P at the Σ5 (001) twist grain boundary in fcc Ir, solute on the Ir site 0.9 Å away from the interface plane, boundary area of 0.74 nm² per solute atom; r2SCAN (remark: this method missed its lab check); segregation energy from a substitutional site in bulk Ir (negative if bound): -1.62 eV